Crystal  Space group  Method  Remark  Energy of mixing from Hf2Ti2BiSb and Hf2Ti2AsSb in the I4mm structure [meV/atom]
Hf4Ti4BiAsSb2  Amm2  DFT-PBEsol  doubtful: the cell and its end members may not have kept one structure  27.30